Computed values

formula, symmetry, case, functional, remark, result, experimental value
VFeC, "P3m1, trigonal", uniaxial [0001] strain of +0.8%, PW91, -, net moment 0.41 μB per atom, -
NbTi2MoN4, "P4/mmm, tetragonal", -, DFT-PBE, doubtful: it includes the strain energy of another functional's geometry, energy of formation -1.09 eV per atom, -
Ti4MoC5, "R-3m, rhombohedral", uniaxial [0001] strain of +1%, rev-vdW-DF2, -, density of states within about 0.2 eV of the Fermi level 0.248 states/eV per atom, -
MoSb2, "Pnnm, orthorhombic", using the CrSb2 cell parameters, LAK, -, density of states within about 0.4 eV of the Fermi level 0.644 states/eV per atom, -
Ca2TiSnO6, Pmm2, -, hybrid DFT (HSE06), -, calculated band gap 4.52 eV, -
InGa3Se2S2, "P3m1, trigonal", -, DFT (LDA), -, hole mass (harmonic mean over directions) 0.245 m_e, -
AsMn2SbO6, "R3m, rhombohedral", biaxially strained by -1.5% in the (0001) plane, DFT-PBE, -, volume 12.9 Å³ per atom, -
scandium orthoaluminate (ScAlO3), "R3c, rhombohedral", biaxially strained by -0.8% in the (0001) plane, DFT-PBEsol, -, lattice constant a 5.026 Å; lattice constant c 13.25 Å; density 4.121 g/cm³; mean distance to the nearest neighbour 1.905 Å; shortest distance from O to its first shell of neighbours 1.870 Å; longest distance from O to its first shell of neighbours 2.182 Å, "unstrained ScAlO3 (perovskite, Pnma): density 4.28 g/cm³"
TiV2NbO8, Cmm2, -3% uniaxial strain along [001], PET-OMat-S (machine-learned potential), -, volume 10.9 Å³ per atom, -
RbBiO2, "R-3m, rhombohedral", -, GW (G₀W₀@PBE), -, calculated smallest direct gap 2.328 eV, -
WTiO4, "P-421m, tetragonal", biaxially strained by +1.5% in the (001) plane, DFT-PBEsol, -, "energy relative to the unstrained cell 5.616 meV/atom; mean in-plane stress, positive in tension 5.721 GPa", -
Ni2AuSn, Cmcm, -2.4% biaxial strain in the (001) plane, PET-MAD-S 1.6 (machine-learned potential), -, volume 14.1 Å³ per atom, -